Q: What does DFT (r2SCAN) give for Ti₂Co₃Ir₃ (Pmmm)?
A: The d ln M/d ln V is 2.13 and the hydrostatic bulk modulus is 217 GPa.

Task: estimate the DFT (r2SCAN) result for NiPdAl (P4/nmm).
Answer: ε2^inter(3 eV) 10 and ε2^inter(5 eV) 9.3

Task: estimate the DFT (r2SCAN) result for NiRuZnAl (Pmmm).
Answer: g(EF) 0.42 per eV per atom

Task: estimate the DFT (r2SCAN) result for Ti10GeSb6 (P-31m).
Answer: resistivity × MFP, worst axis 33.4 ×10⁻¹⁶ Ω m²

Q: What does r²SCAN+rVV10 give for C₁₈H₁₀Cl₈CuF₄N₂S₂ (P1̄)?
A: The first-neighbor distance r(H–C) is 1.08 Å, the first-neighbor distance r(C–F) is 1.33 Å, the first-neighbor distance r(N–C) is 1.34 Å, the nearest-neighbour C–C distance is 1.38 Å, the first-neighbor distance r(C–Cl) is 1.77 Å and the first-neighbor distance r(C–S) is 1.77 Å.

Task: estimate the DFT (r2SCAN) result for Sc3Zr3FeTe2 (P-62m).
Answer: N(EF) with SOC 0.72 per eV per atom

Task: estimate the DFT (r2SCAN) result for Hf₂Ru₅AlB₂ (P4/mbm).
Answer: Hf 5d partial density of states at the Fermi level per eV per Hf atom 0.37, Ru 4d partial density of states at the Fermi level per eV per Ru atom 0.80, Al 3p partial density of states at the Fermi level per eV per Al atom 0.17 and B 2p partial density of states at the Fermi level per eV per B atom 0.088

Q: What does r²SCAN shifted to the HSE06 gap give for Cu₂GeSe₂S (Cmc2₁)?
A: The calculated optical absorption onset relative to Eg is 0.04 eV, the absorption threshold for vertical transitions at α = 10 μm⁻¹ is 1.64 eV, the optical absorption coefficient for vertical transitions at a wavelength of 589 nm is 19 per μm and the theoretical maximum power conversion efficiency of a 0.5 μm thick solar cell from direct absorption is 30.0 %.

Q: What does r²SCAN+rVV10 give for ordered Cd₀.₇₅Zn₀.₂₅Te (P4̄3m)?
A: The C11 is 57.5 GPa, the C12 is 38.5 GPa and the C44 is 21.8 GPa.

Task: estimate the DFT (r2SCAN) result for BaCa3Mg (Pm-3m).
Answer: ΔHf 0.04 eV/atom

Task: estimate the DFT (r2SCAN) result for MnCo₂ZnN (P4/mmm).
Answer: spontaneous magnetization 1.26 T and electron spin polarisation at εF -51 %

Q: What does DFT (r2SCAN) give for La₆CrO₁₂ (R3̄)?
A: The splitting of the top two valence bands is 0.01 eV.

Task: estimate the DFT (r2SCAN) result for MnPt5Ag2 (I4/mmm).
Answer: first-neighbor distance r(Mn–Pt) 2.74 Å, nearest-neighbour Pt–Pt distance 2.74 Å and nearest-neighbour Ag–Ag distance 2.79 Å

Task: estimate the DFT (r2SCAN) result for Hf2PdAl8 (P4/mmm).
Answer: Vzz at the Hf nucleus -3.06 ×10²¹ V/m², quadrupole asymmetry parameter for hafnium 0.00, magnitude of the Hf quadrupole coupling constant 249 MHz, highest nuclear quadrupole resonance frequency of hafnium 53.4 MHz, Vzz at the Pd nucleus 4.55 ×10²¹ V/m² and quadrupole asymmetry parameter for palladium 0.00

Task: estimate the DFT (r2SCAN) result for La2SnO2 (I4/mmm).
Answer: electron occupation of the 5d subshell per lanthanum atom 1.3, lanthanum 5d band centre (filled states only, Fermi level at zero) -3.55 eV, electron occupation of the 4f subshell per lanthanum atom 0.2, lanthanum 4f band centre (filled states only, Fermi level at zero) -3.02 eV, electron occupation of the 5s subshell per tin atom 1.6 and tin 5s band centre (filled states only, Fermi level at zero) -6.30 eV

Q: What does DFT (r2SCAN) give for MgGa₁₂Al₇ (R3̄)?
A: The Ga 4s partial density of states at the Fermi level per eV per Ga atom is 0.10, the Ga 4p partial density of states at the Fermi level per eV per Ga atom is 0.27 and the Al 3p partial density of states at the Fermi level per eV per Al atom is 0.22.

Task: estimate the DFT (r2SCAN) result for Sc3Mg2Co (Cmmm).
Answer: magnitude of the Co quadrupole coupling constant 19.6 MHz and highest nuclear quadrupole resonance frequency of cobalt 4.05 MHz

Q: What does DFT (r2SCAN) give for Ti5Al2Sb (I4/mcm)?
A: The Bader partial charge averaged over Ti sites is 0.83 e, the Bader partial charge averaged over Al sites is -1.16 e and the Bader partial charge averaged over Sb sites is -1.82 e.

Q: What does hybrid DFT (HSE06) give for Cs4Np3Si4O17 (C2/m)?
A: The calculated Eg^dir is 0.91 eV.

Task: estimate the DFT (r2SCAN) result for La3CrIn3Ge2 (P-62m).
Answer: mean atomic volume 25.3 Å^3/atom

Q: What does hybrid DFT (HSE06) give for Sn₂PoSe₆ (C2/m)?
A: The calculated energy band gap is 1.07 eV.

Task: estimate the r²SCAN+rVV10 result for RbTlGeSeS₂ (C2/m).
Answer: occupied Ge 4s band center relative to the valence band maximum -9.85 eV, electron occupation of the 4p subshell per germanium atom 2.2, electron occupation of the 4p subshell per selenium atom 4.6, occupied Se 4p band center relative to the valence band maximum -1.65 eV, electron occupation of the 3p subshell per sulfur atom 4.7 and occupied S 3p band center relative to the valence band maximum -2.34 eV

Q: What does r²SCAN+rVV10 give for ScInSnBr6 (P312)?
A: The ab-plane hole mass is 1.0 m_0 and the hole effective mass along c is 3.3 m_0.

Task: estimate the r²SCAN+U result for CoHfF₆ (R3̄m).
Answer: ab-plane hole mass 33 m_0 and hole effective mass along c 33 m_0

Task: estimate the DFT (r2SCAN) result for Sc₆GaTe₂ (P6̄2m).
Answer: ΔHf -0.81 eV/atom

Task: estimate the r²SCAN+rVV10 result for Rb₂GeS₃ (C2/m).
Answer: Pugh's ductility index (B/G) 2.83, longitudinal elastic wave velocity (vl) 3.07 km s⁻¹, transverse speed of sound 1.50 km s⁻¹, average speed of sound 1.69 km s⁻¹, Debye temperature TD 162 K and κL,min 0.35 W m-1 K-1

Q: What does DFT (r2SCAN) give for Cu₃AsO₄ (I4̄2m)?
A: The ε2^inter(3 eV) is 1.6 and the ε2^inter(5 eV) is 2.3.

Task: estimate the DFT (r2SCAN) result for RhCu₃ (Pm3̄m).
Answer: reflectance at a wavelength of 450 nm 54 %, reflectance at a wavelength of 550 nm 60 %, reflectance at a wavelength of 633 nm 64 % and reflectance at a wavelength of 650 nm 65 %

Q: What does DFT (r2SCAN) give for Fe₃Ni₂ (P4/mmm)?
A: The ε2^inter(0.5 eV) is 33, the ε2^inter(0.75 eV) is 9.8, the ε2^inter(1 eV) is 12, the ε2^inter(1.25 eV) is 18, the ε2^inter(1.5 eV) is 25 and the ε2^inter(2 eV) is 27.

Q: What does r²SCAN shifted to the HSE06 gap give for Ca₂BiNbO₆ (Cmc2₁)?
A: The refractive index at 589 nm for light polarized along a is 2.04, the RI at 589 nm (along b) is 1.99 and the refractive index n in the crystallographic c direction at λ = 589 nm is 2.09.

Q: What does r²SCAN+rVV10 give for GaTeSe₂ (P1)?
A: The average Bader volume of Ga is 14.7 Å³, the average Bader volume of Te is 36.7 Å³ and the average Bader volume of Se is 33.6 Å³.

Q: What does r²SCAN shifted to the HSE06 gap give for Ca₂LaPaN₄ (P2/m)?
A: The long-wavelength index of refraction is 2.55, the optical dielectric constant is 6.50, the RI at 589 nm is 2.79, the zero-frequency electronic birefringence Δn(0) is 0.195, the birefringence Δn at 589 nm is 0.231 and the absorption threshold for vertical transitions at α = 1 μm⁻¹ is 2.34 eV.